## cubic Rb₂KCoH₆(110) slab (Fm3̄m), 5.9 Å film
DFT-HSE06 results
separation of the film's two opposite outermost atomic planes: 4.510 Å
shortest nearest-neighbor distance: 1.527 Å

## monoclinic Cd₃Zn₄S₇ (Cm), point defect V_Zn× (site 2 of 4), 28-atom cell
DFT-PBEsol results
remark: doubtful: it relaxed to a cell whose proportions differ from the given one's by over 8%
net spin magnetic moment per cell: 0.109 Bohr magnetons
max. atomic spin moment ms: 0.035 Bohr magnetons

## rhombohedral La₂CoAlO₆ (R3̄)
DFT-PBEsol results
minimum optical phonon frequency ω_min at the Γ point (imaginary modes negative): 55.04 cm-1

## monoclinic BaN₃Cl(010) slab (P2₁/m), 4.4 Å film
HISS results
computed minimum vertical band gap: 6.185 eV

## L1₂-ordered Pt₃Ag(311) slab, 5.9 Å film
EAM (force field) results
surface energy γ: 2.14 J m-2

## orthorhombic ZrCuGa(100) slab (Pnma), 6.5 Å film
DFT-r2SCAN results
electron work function: 4.59 eV

## tetragonal Cu₁₄InGa (P4/mmm), point defect V_Cu× (site 3 of 5), 32-atom cell
WC results
DOS within ~0.4 eV of EF: 0.292 states/eV per atom

## tetragonal hafnium diantimonide(101) slab (I4/mcm), 4.5 Å film
DFT-HSE06 results
DOS within ~0.2 eV of EF: 0.584 states/eV per atom

## tetragonal Nb₅Ir₄Pd(110) slab (P4/mmm), 4.0 Å film
DFT (LDA) results
remark: doubtful: it includes the strain energy of another functional's geometry
surface energy γ: 3.15 J m-2

## monoclinic Al₃GaTe₁₀ (Cm)
r2SCAN+rVV10 results
E_f: -0.35 eV/atom

## monoclinic Zn₆S₅Se(100) slab (C2), 17.2 Å film
DFT-r2SCAN results
ionization potential (IP): 6.19 eV

## trigonal LiRuF₆ (P312), point defect Hᵢ×, 24-atom cell, from the pure elements
PET-OMat-S (machine-learned potential) results
ΔEf: -0.89 eV

## tetragonal RhPt₅Pd₄ (P4/mmm)
DFT-HSE06 results
computed bandgap energy: 0.00 eV

## triclinic AuGaTe₃(001) slab (P1̄), 12.5 Å film
HSEsol results
remark: doubtful: it includes the strain energy of another functional's geometry
surface energy γ: 0.32 J m-2

## monoclinic NbMo₃S₂Se₆ (Cm)
DFT (LDA) results
DOS within ~0.4 eV of EF: 0.307 states/eV per atom

## tetragonal MgZrNi₂Bi₂ (I4̄2d)
DFT-r2SCAN results
average volume per atom: 20.0 Å3/atom

## orthorhombic W₃GeSi₅ (Fmm2), point defect Ge_W× (next to 3 Ge and 7 Si), 27-atom cell, from the pure elements
DFT-PBEsol results
ΔEf: 4.56 eV

## trigonal Zr₈In₂C₃N₃ (P3̄m1)
HISS results
DOS within ~0.4 eV of EF: 0.202 states/eV per atom

## monoclinic La₂PtSi₂(010) slab (C2/m), 8.6 Å film
DFT-PBEsol results
surface energy γ: 1.40 J m-2

## orthorhombic Sc₂ZnN (Cmcm)
optB88-vdW results
remark: doubtful: it includes the strain energy of another functional's geometry
E_f: -1.38 eV/atom

## B2 TiRu, point defect Nb_Ti, 1 in 16
r2SCAN+D3(BJ) results
remark: doubtful
substitution energy: 1.04 eV

## monoclinic MgBeSe₂(010) slab (Cm), 9.6 Å film
DFT-HSE06 results
computed bandgap energy: 3.58 eV

## cubic BNbO₄(110) slab (F4̄3m), 13.4 Å film
DFT (LDA) results
ionization potential (IP): 6.81 eV

## MgZnIn, (112̄0) thin film, about 9 Å thick, with Sn for the outermost In
WC results
DOS within ~0.2 eV of EF: 0.494 states/eV per atom